Simulation summary

H-terminated Si(001)-(2×1), reaction GaCH3(g) + H* → GaH(CH3)* (insertion in a surface bond) at a surface Ge atom next to Si, 2.36 nm² supercell by transition-state theory on HSE06-D3(BJ)//r2SCAN+rVV10 (remark: not checked against measurements) -> log_10 k(800 °C) for barrier crossing by the adsorbed reactant (k in s⁻¹) 7.6, log_10 k(1000 °C) for barrier crossing by the adsorbed reactant (k in s⁻¹) 8.3
gas-phase dissociative electron attachment e⁻ + MeOCH2CH2OMe → CH3OCH2CH2 + OCH3⁻, parent molecule: 1,2-dimethoxyethane by B2GP-PLYP-D3(BJ)//ωB97X-D3(BJ) (remark: not checked against measurements) -> thermochemical reaction threshold ΔE(0 K) 2.00 eV
bare Ru(0001) surface, N atom (in C6H18HfN3; bonded to 2 C and Hf, and to Ru of the surface; one of 2 alike) of the adsorbed product of the step Hf(NMe2)4 → Hf(NMe2)3* + NMe2*, coverage 0.99 × 10¹⁴ cm⁻² by r2SCAN ΔSCF on r2SCAN+rVV10 geometries (remark: its lab check passed, but had no case like this; the product may have lower forms) -> N 1s BE (vs. E_F, one-point calibration to experiment) 398.60 eV
gas-phase dissociation SiH2(PMe3)⁺ → SiH2⁺ + PMe3 by ωB97M-V//ωB97X-D3(BJ) (remark: not checked against measurements) -> 0 K dissociation energy 3.93 eV
SiGe:P (F-43m, [P] = 1.5×10²¹ cm⁻³, 6.25% of the Si sublattice), ordered-alloy model without spin-orbit coupling, periodic arrangement of neutral dopant atoms, undoped bulk r2SCAN cell dimensions by LAK on r2SCAN geometries (remark: the same calculation in HSE06 missed its lab check) -> calculated bandgap shift of the undoped host with the same number of added electrons and a uniform compensating background -0.008 eV
isolated slab with 6 metal-atom layers built from bulk ferroelectric Pca21 Hf₀.₅Zr₀.₅O₂ in the (100) orientation, both faces modified, each with 2 × (2 F replacing one O) per 26 Å² cell, Hf and Zr occupying alternate planes, polar along c by r2SCAN+rVV10 (remark: not checked against measurements) -> mean cation q_Bader (cation layer 1 from the +P face) 2.76 e, mean cation q_Bader (cation layer 2 from the +P face) 2.67 e, mean cation q_Bader (cation layer 3 from the +P face) 2.67 e, mean cation q_Bader (cation layer 4 from the +P face) 2.67 e, mean cation q_Bader (cation layer 5 from the +P face) 2.67 e, mean cation q_Bader (cation layer 6 from the +P face) 2.76 e
Cl on O's site in amorphous In-Ga-Zn oxide (In:Ga:Zn = 2:1:2) by r2SCAN (remark: a learned potential made the glass; not checked against measurements) -> standard deviation σ of the site-resolved reaction energies for filling oxygen vacancies of charge 0 from ½Cl₂ to give defects of charge +1 with the Fermi level at the bottom of the conduction band 0.36 eV, standard deviation σ of the site-resolved reaction energies for filling oxygen vacancies of charge +2 from ½Cl₂ to give defects of charge +1 with the Fermi level at the bottom of the conduction band 0.54 eV
isolated slab with 6 metal-atom layers built from bulk ferroelectric Pca21 HfO₂ in the (001) orientation, polar c axis, +1.5% in-plane biaxial strain, 1 OH⁻ on the P+ face and 1 H⁺ on the P− face per 27 Å² by one-shot HSE06 on r2SCAN+rVV10 orbitals and geometries (remark: not checked against measurements; sensitive to the arrangement of H; the k-mesh can miss a band edge) -> EA (bulk band edge, positive polar face) 1.46 eV, E_vac − E_CBM(bulk) at the negative polar face 1.16 eV
amorphous Al₂O₃ with 7.2×10¹⁴ OH/cm², reaction O-H* + SiH3Cl → O-SiH3* + HCl, 1.11 nm² supercell by ωB97M-V//r2SCAN+rVV10 (remark: r2SCAN+rVV10 missed its lab check on barriers; a higher saddle may lie on the way; includes a surface proton's move; one patch of a glass that a learned potential made; other bonds change too; the saddle may be that of another motion; the slab has a lower form) -> E_a from the adsorbed state 0.64 eV
a-In-Ga-O (In:Ga = 3:1) containing an F_i defect, q = -1, fluoride, d(F–Ga) = 2.06 Å, d(F–In) = 2.15 Å by r2SCAN (remark: a learned potential made the glass) -> highest harmonic wavenumber of the defect with the host atoms frozen 362 cm-1, Bader effective charge of that F -0.80 e
an O vacancy near the interface of amorphous HfO2 on amorphous InGaZn4O7, 1.0 Å into the amorphous HfO2 from interface 1, total charge +2, reaction: H in the O vacancy + H on a nearby anion → the vacancy + H2 by HISS (remark: one path at one site in one model; an end point may not be fully relaxed; not checked against measurements) -> energy barrier from the initial state to the transition state 0.52 eV, barrier height for the reverse reaction 0.17 eV, energy difference between final and initial states, E_f − E_i 0.34 eV
F in place of one Ir atom 2.2 Å below the stepped Ir(211) surface by rev-vdW-DF2 (remark: this method missed its lab check on pure metals) -> substitution energy of F for Ir (F referenced to gas-phase HF minus ½ H₂, Ir to solid Ir) 3.71 eV, segregation energy relative to the equivalent site 4.6 Å below the surface (negative if this site is favored) -0.68 eV
organosilicate glass (SiCOH) with CH2 as a quarter of its bridges (modelled as Si32C16O48H32), reaction Si-C + NH3 → Si-NH2 + H-C of one molecule with one Si-C bond, at one 1.84 Å bond picked for a low product, with the attacked Si bonded to 3 O and 1 C, and the leaving C to 2 H and 2 Si at angles of 106°, 111° and 117° to the bond by r2SCAN on r2SCAN+rVV10 geometries (remark: not checked against measurements; the glass is a bond-switching model) -> pre-reactive complex energy relative to the separated reactants (free molecule and empty glass) -0.26 eV
Mo(110)-(2×1)-O (θ = 1/2, 3-fold hollow sites), Ti atom (in Cl2Ti; bonded to 2 Cl, and to 2 O and Mo of the surface) of reacted TiCl4 (split into Cl2Ti (on Mo and O) and 2 × Cl (on Mo)), coverage 0.89 × 10¹⁴ cm⁻² by PBEsol ΔSCF on r2SCAN+rVV10 geometries (remark: not checked against measurements; other products may be lower; less sure for a transition metal in a compound) -> ΔE_B(Ti 2p3/2) relative to Ti bound to 4 Cl in TiCl₄(g), with the adsorbate-free work function φ added to the Fermi-referenced E_B -3.96 eV
InGaZnO₄ (amorphous, low density, 5.53 g/cm³), In atom (bonded to 5 O at 2.07 to 2.28 Å), defect-free, melt-quenched sample 8 by r2SCAN (remark: such values missed their lab check, which had only other elements; a learned potential made the glass) -> ¹¹⁵In C_Q -253 MHz, electric-field-gradient (EFG) asymmetry η 0.78
removal of a neutral PF₃ fragment from Mo(PF₃)₅⁺ in vacuum to leave Mo(PF₃)₄⁺ by ωB97M-V//ωB97X-D3(BJ) (remark: not checked against measurements) -> 0 K dissociation energy 1.44 eV
AlCl3 adsorbed on Si(111), with one CH3 on each top Si atom, coverage 0.87 per nm², intact by HSE06-D3//r2SCAN+rVV10 (remark: not checked against measurements; counts from the monomer, though the vapour can be largely dimers) -> adsorption energy E_ads (negative = exothermic) -0.68 eV
coherent epitaxial Os film on Ta(110) by RPBE (remark: the same calculation in r2SCAN+rVV10 missed its lab check on wetting) -> ΔE per atom for adding monolayer 1 from unstrained bulk metal (< 0 for wetting) 0.10 eV, ΔE per atom for adding monolayer 2 from unstrained bulk metal 0.92 eV, ΔE per atom for adding monolayer 3 from unstrained bulk metal 0.53 eV, excess surface energy of the monolayer-covered substrate over the bare substrate, bulk-metal reference 0.19 J/m2, E_b per atom at 1 ML vs. free atoms (positive = bound) 7.50 eV, energy per atom for the first ML to go subsurface, under the outermost substrate layer -0.15 eV
gaseous SnCl2(NEtMe), name: dichloro(ethylmethylamido)tin by ωB97M-V//ωB97X-D3(BJ) -> contribution of nitrogen 2p atomic orbitals to the molecular orbital holding the excess electron in the relaxed anion 72 %, contribution of hydrogen 1s atomic orbitals to the molecular orbital holding the excess electron in the relaxed anion 12 %, contribution of carbon 2p atomic orbitals to the molecular orbital holding the excess electron in the relaxed anion 6 %, contribution of chlorine 3p atomic orbitals to the molecular orbital holding the excess electron in the relaxed anion 5 %, rms radius of the added electron's orbital at the anion equilibrium geometry 1.6 angstrom
InF₃ (011̄2), top In atom (originally bonded to 6 F) carrying 1 PMe3, 1.17 nm² surface cell by r2SCAN+rVV10 -> Bader charge of the In atom 2.00 e, sum of the Bader charges of the ligands 0.42 e, outward shift of the In atom 0.15 angstrom, length of the shortest bond between In and a surface atom 2.06 angstrom, no. of In-surface bonds left 5
Be-substituted GaAs (F-43m, 3.12% Be occupancy on the Ga site, 6.9×10²⁰ cm⁻³), periodic neutral impurities, r2SCAN lattice of the undoped host, spin-orbit coupling neglected by r2SCAN (remark: not checked against measurements) -> ΔE_V on doping (host-core aligned) 0.045 eV, unfolded weight at the valence band edge E_v 99 %, Be character of the VBM 0.5 %, E_C(doped) − E_C(undoped) with the host cores aligned 0.076 eV, unfolded spectral weight of the conduction band minimum 97 %, Be share of the CB edge 0.5 %
C on Se's site in free-standing monolayer 1T-HfSe2 by rev-vdW-DF2 (remark: depends on the cell's size; a carrier spreads over the cell; not checked against measurements) -> formation energy when neutral (from graphite and solid Se) 3.70 eV
ZnO, P-for-Zn substitution, net charge +3 per defect, number density 1 x 10^20/cm^3, scattering by free charge carriers excluded by PBEsol (partly with r2SCAN force constants) + T-matrix and Boltzmann transport (remark: the same calculation in r2SCAN missed its lab check on dopants that give free carriers; the defect's scattering is probably a little low) -> average rate of phonon scattering by defects at 1.5 THz 10 ns⁻¹, average rate of phonon scattering by defects at 2 THz 160 ns⁻¹, average rate of phonon scattering by defects at 3 THz 130 ns⁻¹, average rate of phonon scattering by defects at 4 THz 120 ns⁻¹
gaseous Ru(C2H4)(CO)3, name: tricarbonyl(ethylene)ruthenium by r2SCAN-D4//ωB97X-D3(BJ) (remark: not checked against measurements) -> vertical ionization potential 8.18 eV, adiabatic ionization energy (AIE) 7.49 eV, electron affinity at the fixed neutral geometry 0.94 eV, EA_ad 1.79 eV, first VDE of the corresponding monoanion 2.32 eV
gaseous NFBr⁻, triplet, in loosely held pieces, anion of: bromofluoronitrogen by ωB97M-V//ωB97X-D3(BJ) -> E_el(S = 0) − E_el(S = 1) 0.26 eV
tetragonal (P42/nmc) Hf0.5Zr0.5O2 with Y on 3.12% of the cation sites and Ta on 3.12% of the cation sites, stress-free, one quasi-random Hf15Zr15YTaO64 cell by PBEsol (remark: not checked against measurements) -> smallest pseudocubic lattice constant 5.060 angstrom, second-longest pseudocubic lattice parameter 5.064 angstrom, largest pseudocubic lattice parameter 5.180 angstrom
AlZr₃ [Pm3̄m], Al on the Zr site by PBEsol + dilute-defect thermodynamics (remark: not checked against measurements) -> apparent defect formation energy at 300 °C, stoichiometric composition 0.88 eV, effective formation energy at 300 °C with 0.2 at.% excess Al 0.00 eV, effective formation energy at 300 °C with 0.2 at.% excess Zr 1.76 eV
pair of neutral He and Al atoms in vacuum, b = 0 trajectory on the lowest electronic state found, as a function of relative translational energy by scalar-relativistic Hartree-Fock (remark: not checked against measurements) -> minimum approach distance at an energy of 1000 eV 0.1589 angstrom, minimum approach distance at an energy of 3000 eV 0.0784 angstrom
Si adatom on MnP-structured IrSi(010) with mixed Ir–Si termination, surface reconstruction not considered by r2SCAN (remark: this method missed its lab check on pure metals' adatoms; the perfect crystal would probably distort at 0 K; this ideal face wouldn't be stable in equilibrium; the crystal distorts easily, so it may depend on the cell) -> migration barrier along [100] 0.72 eV, migration energy E_m for motion across [100] 1.00 eV
the reaction Ta(NH3)F3* → TaF3* + NH3* on N-terminated ε-TaN(10-11) by harmonic transition-state theory on RPBE//rev-vdW-DF2 -> log10 of the forward rate coefficient in s⁻¹ at 200 °C 9.1, log10 of the forward rate coefficient in s⁻¹ at 300 °C 9.8, log10 of the forward rate coefficient in s⁻¹ at 400 °C 10.3, log10 of the reverse rate constant in s⁻¹ at 300 °C, per site at unit coverages 3.6
a shorted capacitor of polar (Pca21) Hf0.5Zr0.5O2 (001) between Mo(110) electrodes, 8 cation planes thick, ordered alloy, bcc Mo strained to fit the film, abrupt single-domain model, polarization counted from cubic fluorite, with 1/2 F added for each outermost cation at its top interface, polarized toward the top interface by PBEsol with a finer k-mesh on r2SCAN+rVV10 geometries (remark: the same calculation in HSE06 missed its lab check) -> Schottky barrier for electrons Φ_Bn (P away from the contact) 1.43 eV, electron SBH at the interface on the head side of the polarization vector 1.50 eV, p-type SBH (polarization away from the interface) 2.60 eV, E_F − E_V at the interface that the polarisation points towards 2.53 eV
gas-phase reaction HfEt3 → HfEt2 + Et by PBE0-D3(BJ) -> d_reactant(Hf-C), leaving ligand 2.184 angstrom, total Wiberg-Mayer bond order to the leaving ligand 0.89, relaxed force constant (1/compliance constant) of the scissile bond 175 N/m, QTAIM charge of the leaving ligand in the reactant -0.57 e, electronic bond dissociation energy without fragment relaxation 330 kJ mol⁻¹